Simulation summary

We ran DD-PBE0 on HSE06 geometries on Sb on Si's site next to a vacancy of Si in diamond cubic Si (space group Fd-3m) (charge 0, spin 1/2, about Cs symmetry, nucleus: Si with 3 Si at 2.34 to 2.35 Å and 1 Sb at 2.59 Å, 6.02 Å from the atom with the most spin) (remark: the ground state is unsure) and found that its net spin on the atom (in its Voronoi cell) is 0.038 electrons.

We ran r2SCAN on HSE06 geometries on F at the C position next to O in an interstitial position in 4H-SiC (space group No. 186) (4H polytype, charge 0, spin 1/2, on the quasi-cubic site of C, about Cs symmetry, nucleus: Si with 1 F at 1.77 Å and 3 C at 1.84 to 1.85 Å, with the most spin, mean of 2 alike) (remark: probably depends on the cell's size) and found that its net spin on the atom (in its Voronoi cell) is 0.149 electrons.